Calculated properties

crystal	space group	case	method	calculated electronic band gap [eV]
Zr3TiC2Sn2	P3m1	-	WC	0.0
SnGe5SeTe5	Cm	[001] axis strained uniaxially by +1.5%	HSE06	0.7
CTe2 (carbon ditelluride)	Pbcn	pressurized to 0.5 GPa	HSE06+D3	1.2
CsGaCdCl6	P312	-	LDA	3.6